Calculated properties

r2SCAN+rVV10 run on BiBr2Cl [C2/m] finished: average on-site force constant of Bi = 119 N/m, average on-site force constant of Br = 53 N/m, average on-site force constant of Cl = 51 N/m
r2SCAN+rVV10 run on monoclinic HgAsP [C2, monoclinic] finished: average on-site force constant of Hg = 50 N/m, average on-site force constant of As = 118 N/m, average on-site force constant of P = 146 N/m
r2SCAN+rVV10 run on monoclinic AgOCN [P2_1/m, monoclinic] finished: average on-site force constant of Ag = 101 N/m, average on-site force constant of C = 974 N/m, average on-site force constant of O = 479 N/m, average on-site force constant of N = 578 N/m